crystal, symmetry, case, functional, remark, harmonic mean of the directional hole effective masses [mₑ]
C4H10N2O4, "Pccn, orthorhombic", -, r2SCAN+D3(BJ)-ATM, doubtful, 6.717
NaCs2NF6, "Fm-3m, cubic", at 6 GPa, SCAN+rVV10, -, 6.804